First-principles data

Ag2Fe2ZrO5 (P1)
functional: r²SCAN+U
formation energy: -1.91 eV/atom

Cs$_6$Ba$_2$CaI$_{12}$ (cesium barium calcium iodide) (R$\bar{3}$, no. 148)
functional: r2SCAN
bulk modulus: 10 GPa

intermetallic CoPb (P$\bar{3}$, no. 147)
functional: r2SCAN
density: 10.10 g/cm³
energy above competing phases: 132 meV/atom
cohesive energy: 3.64 eV/atom
states at Fermi level: 0.65 per eV per atom

HfMo2Mn (P1)
functional: r2SCAN
density: 10.19 g/cm³
energy above competing phases: 65 meV/atom
cohesive energy: 5.28 eV/atom
states at Fermi level: 0.56 per eV per atom

YMo2N3 (P-31m)
functional: r2SCAN
formation energy: -1.02 eV/atom

In2N (P-3m1)
functional: r2SCAN
volume: 19.5 Å³/atom

Mg$_2$Al$_2$C$_2$S (R$\bar{3}$m, no. 166), (01$\bar{1}$8) slab
functional: r²SCAN+rVV10
surface energy: 1.40 J/m2

BeBiP (Pbcm)
functional: r²SCAN+rVV10
density: 5.98 g/cm³
cohesive energy: 3.45 eV/atom
states at Fermi level: 0.107 per eV per atom

Th$_3$SeS$_2$ (I4/mmm, no. 139)
functional: r2SCAN
calculated band gap: 0.00 eV

Na$_3$VO$_4$·3H$_2$O (R3, no. 146)
functional: HSE06
calculated least direct gap: 5.73 eV

La2Tc2O7 (Fd-3m)
functional: r2SCAN
largest atomic moment: 1.70 μB
magnetisation: 0.00 T
lead of parallel spins over the best other order: -71 meV per magnetic atom

cubic perovskite BaVO$_3$
functional: r2SCAN
magnetic moment: 0.20 μB/atom